* α-cristobalite SiO2(101) with 4.9 single silanols per nm², reaction O-W(NtBu)2(NMe2)* + H → O-W(NtBu)2(NMeCH2)* + H2 (hydrogen abstraction by a radical; following O-H* + W(NtBu)2(NMe2)2 → O-W(NtBu)2(NMe2)* + HNMe2; the grafted W is bonded to one O of the surface), 1.63 nm² cell: rev-vdW-DF2//r²SCAN+rVV10 (remark: not checked against measurements) activation energy E_a measured from the adsorbed state -0.03 eV, E_TS relative to the separated reactants -0.11 eV, E(TS) − E(adsorbed products) 0.70 eV, overall barrier E_b (biggest climb from any state to a downstream state, up to and including desorption) 0.05 eV
* a-Ga-Zn-O (cation ratio Ga:Zn = 5:1), Ga atom (bonded to 4 O; 3.78 Å from the defect) at interstitial H (charge -1; as H on metal; nearest metals Ga at 1.6 Å, Ga at 2.3 Å, Ga at 2.8 Å, Ga at 2.9 Å and Zn at 3.0 Å): LAK on r²SCAN geometries (remark: such values missed their lab check; a learned potential made the glass; usually not the lowest form at this charge) ⁷¹Ga NMR quadrupolar coupling parameter C_Q -17.4 MHz
* cadmium(II) selenide [P63mc], Li substituting for Cd at the I2 intrinsic stacking fault on (0001), -1 charge state, referenced to the corresponding bulk site on the energetically favored side of the polar fault: PBEsol on rescaled r²SCAN geometries (VASP) (remark: not checked against measurements; uncertain by about 0.01 eV from the potential step across the fault) segregation energy in a cubic-stacked layer 0.4 Å from the fault centre towards the cation face 0.022 eV, relative energy of the site in a cubic-stacked layer 3.1 Å from the fault centre towards the anion-terminated face 0.044 eV, segregation energy in a hexagonally stacked layer 4.0 Å from the fault centre towards the cation face 0.005 eV
* [Ba(C6H5O7)(OH)(H2O)6]²⁻ dissolved in water, distorted bicapped square antiprismatic, singlet, ligand bound by 1 alcohol OH and 2 carboxyl O, protonated at coordinated alcohol O; ligand, in any protonation state: citrate: ωB97M-V/SMD//B3LYP-D4 with no outer waters intrinsic atomic orbital partial charge on barium 1.81 e, net IAO charge of the citrate ligand -2.77 e, ⟨q_IAO⟩ of the H₂O ligands -0.08 e, IAO partial charge of the OH ligand -0.59 e, maximum hydrogen IAO charge 0.412 e